Relaxed structures from a DFT study of the reaction Mo(N(CH3)2)4* → Mo(CH3NCH2)(N(CH3)2)3* + H* on Mo(321) precovered with 10.8 O per nm²

They can include metastable forms and reference structures, such as a clean host or a free molecule. Learned potentials proposed many of the starting structures, and made any amorphous part.

A slab (Mo99O18), relaxed in rev-vdW-DF2 with the first 45 atoms held:
117
Lattice="13.6343 0 0 -5.9991 12.2436 0 0 0 27.5" pbc="T T F"
Mo 0 0 6
Mo 2.363 1.36 6
Mo 4.727 2.721 6
Mo 7.09 4.081 6
Mo 9.453 5.442 6
Mo -1.818 6.802 6
Mo 0.545 8.162 6
Mo 2.909 9.523 6
Mo 5.272 10.883 6
Mo 9.271 0.291 6.841
Mo 11.635 1.652 6.841
Mo 0.364 3.012 6.841
Mo 2.727 4.373 6.841
Mo 5.09 5.733 6.841
Mo 7.453 7.093 6.841
Mo -3.818 8.454 6.841
Mo -1.454 9.814 6.841
Mo 0.909 11.175 6.841
Mo 4.908 0.583 7.683
Mo 7.272 1.943 7.683
Mo 9.635 3.304 7.683
Mo -1.636 4.664 7.683
Mo 0.727 6.025 7.683
Mo 3.09 7.385 7.683
Mo 5.454 8.745 7.683
Mo 7.817 10.106 7.683
Mo -3.454 11.466 7.683
Mo 0.545 0.875 8.525
Mo 2.909 2.235 8.525
Mo 5.272 3.595 8.525
Mo 7.635 4.956 8.525
Mo 9.998 6.316 8.525
Mo -1.272 7.677 8.525
Mo 1.091 9.037 8.525
Mo 3.454 10.397 8.525
Mo 5.817 11.758 8.525
Mo 9.817 1.166 9.366
Mo 12.18 2.526 9.366
Mo 0.909 3.887 9.366
Mo 3.272 5.247 9.366
Mo 5.636 6.608 9.366
Mo 7.999 7.968 9.366
Mo -3.272 9.328 9.366
Mo -0.909 10.689 9.366
Mo 1.454 12.049 9.366
Mo 3.087 0.104 10.174
Mo 5.464 1.466 10.19
Mo 7.83 2.823 10.208
Mo 10.185 4.198 10.208
Mo -1.077 5.556 10.187
Mo 1.27 6.908 10.228
Mo 3.626 8.265 10.205
Mo 5.981 9.618 10.199
Mo -5.279 10.974 10.198
Mo 12.382 0.386 11.058
Mo 1.113 1.756 11.06
Mo 3.461 3.135 11.081
Mo 5.834 4.477 11.079
Mo 8.188 5.843 11.067
Mo -3.095 7.212 11.054
Mo -0.722 8.575 11.052
Mo 1.644 9.937 11.067
Mo 4 11.285 11.073
Mo 10.38 2.049 11.921
Mo -0.902 3.395 11.879
Mo 1.405 4.761 11.932
Mo 3.811 6.098 11.921
Mo 6.16 7.476 11.915
Mo 8.504 8.843 11.948
Mo -2.718 10.21 11.884
Mo -0.382 11.592 11.903
Mo 7.988 0.704 11.972
Mo 3.669 1.004 12.706
Mo 10.822 5.135 12.679
Mo -4.679 11.798 12.747
Mo 6.053 2.376 12.756
Mo 8.413 3.726 12.759
Mo -0.592 6.526 12.768
Mo 1.822 7.878 12.759
Mo 4.181 9.184 12.794
Mo 6.536 10.489 12.761
Mo 12.846 1.158 13.544
Mo 1.49 2.466 13.604
Mo 8.674 6.638 13.636
Mo -2.708 8.202 13.578
Mo -0.269 9.435 13.636
Mo 2.026 10.919 13.609
Mo 4.401 12.196 13.613
Mo 3.76 3.875 13.67
Mo 6.233 5.286 13.666
O 4.685 1.994 14.239
Mo -0.401 4.067 14.24
O 9.606 4.678 14.238
O 2.369 0.621 14.257
O 7.086 3.381 14.275
Mo 1.531 5.546 14.309
Mo 3.996 6.707 14.323
O 0.534 7.445 14.318
Mo 6.435 8.157 14.346
O 7.619 11.443 14.256
Mo 10.749 2.863 14.368
O 3.048 8.452 14.358
O 5.367 9.877 14.354
Mo -2.554 11.005 14.443
Mo 5.761 0.09 14.511
Mo 8.716 9.587 14.581
Mo 8.213 1.545 14.712
O 11.475 1.086 14.974
O 9.562 7.852 15.042
O -1.705 9.274 15.017
O 0.621 10.634 15.047
O 4.752 5.018 15.057
O 7.214 6.474 15.056
O 3.025 11.986 15.057
O 6.755 1.058 15.829
O 9.396 2.482 15.763
O -3.908 10.564 15.807
